Computed values

Formula; Symmetry; System; Functional; Result
Cu2In2SeS3; C2; -; DFT (PBEsol); bulk modulus 73 GPa
ZrMo2SiC4; P3m1; Ta substituting for Zr, 1 in 4; HSE06 hybrid DFT; density of states within about 0.4 eV of the Fermi level 0.212 states/eV per atom